Calculated properties

formula; symmetry; functional; electronic density of states near the Fermi level (within about 0.2 eV) [states/eV per atom]
BaZn2Ge2; Fmmm; rVV10; 0.218